Computed values

| formula | space group | functional | remark | formation energy [eV/atom] | experiment |
|---|---|---|---|---|---|
| orthorhombic ordered Cd0.2Hg0.8S0.2Se0.8 | Imm2, no. 44 | DFT-PBEsol | - | -0.27 | - |
| Ba2SrLa4O9 | R3 | DFT-r2SCAN | - | -3.30 | - |
| monoclinic ordered AcLuTe2.5S0.5 | Cm, no. 8 | DFT-HSE06 | - | -1.80 | - |
| tetragonal YAuZnAl2 | I4mm, no. 107 | MACE-MPA-0 (machine-learned potential) | - | -0.57 | - |
| monoclinic CsSnH | P21/m, no. 11 | DFT-PBEsol | - | -0.25 | - |
| orthorhombic Mo3Rh2Cu3 | Amm2, no. 38 | DFT-HSE06 | doubtful: it includes the strain energy of another functional's geometry | 0.23 | - |
| tetragonal LaIrAl6 | P4/mmm, no. 123 | LAK | doubtful: it includes the strain energy of another functional's geometry | -0.63 | - |
| trigonal SrYPt2Ga2 | P-3m1, no. 164 | vdW-DF | doubtful: it includes the strain energy of another functional's geometry | -1.01 | - |
| trigonal Ta2Nb3HfC6 | P3m1, no. 156 | MACE-MPA-0 (machine-learned potential) | - | -0.68 | - |
| tetragonal ordered Sc0.25In0.25Ga0.5N | I-4, no. 82 | DFT-PBEsol | - | -0.67 | - |
| Zn2PN3 | Cmc21 | DFT-r2SCAN | - | -0.54 | - |
| chalcopyrite BeGeN2 | - | r2SCAN+D3(BJ) | doubtful: it includes the strain energy of another functional's geometry | -0.79 | - |
| cubic CuSn2 | Fm-3m, no. 225 | DFT-HSE06 | - | 0.06 | - |
| orthorhombic Sc9Ni2Pd | Immm, no. 71 | DFT-r2SCAN | - | -0.30 | - |
| trigonal Hf3S4Se2 | P31m, no. 157 | r2SCAN+D3(BJ) | - | -1.78 | - |
| cubic PtSi2 | Fm-3m, no. 225 | rMS-RPBEl | - | -0.44 | - |
| ZrTa2Si2 | P4/mbm | r2SCAN+SOC | - | -0.68 | - |
| tetragonal Na2AuH5 | I4mm, no. 107 | DFT-HSE06 | - | -0.10 | - |
| cubic ordered Cd0.75Hg0.25Se | P-43m, no. 215 | DFT-r2SCAN | - | -0.62 | - |
| orthorhombic ordered BaSe0.25Te0.75 | Cmmm, no. 65 | DFT-r2SCAN | - | -2.17 | - |
| monoclinic BiAs3S6 | P21/m, no. 11 | PET-MAD-S 1.6+D3(BJ) (machine-learned potential) | - | -0.27 | - |
| orthorhombic SnSi2CGe2 | Imm2, no. 44 | BEEF-vdW | - | 0.39 | - |
| rhombohedral Ag2RuBr6 | R-3, no. 148 | TM | doubtful: it includes the strain energy of another functional's geometry | -0.45 | - |
| rhombohedral Zn2HfSnO6 | R3, no. 146 | SevenNet-0+D3(BJ) (machine-learned potential) | - | -2.14 | - |
| Ba3Sb2 | P-3m1 | PET-OMat-S (machine-learned potential) | - | -1.01 | Ba3Sb2 (phase not stated): formation enthalpy = -175 kcal/mol, or -1.518 eV/atom (298 K) |
| orthorhombic ordered Hf2Te0.25Se0.25S0.5 | Imm2, no. 44 | AM05 | doubtful: it includes the strain energy of another functional's geometry | -0.82 | - |
| tetragonal Y2TiInN | P4/mmm, no. 123 | rev-vdW-DF2 | - | -1.02 | - |
| trigonal InAl5N6 | P31m, no. 157 | PET-OMAD-S+D3(BJ) (machine-learned potential) | - | -1.29 | - |
| LaYSnSe | R3m | OFR2 | - | -1.43 | - |
| Sr2ZnAl3 | Cm | DFT-PBEsol | - | -0.26 | - |
| monoclinic Sr2CaPbS4 | P2/m, no. 10 | RPA@r2SCAN | - | -2.06 | - |
| tetragonal MoPtNi2 | I4/mmm, no. 139 | DFT-r2SCAN | - | -0.11 | - |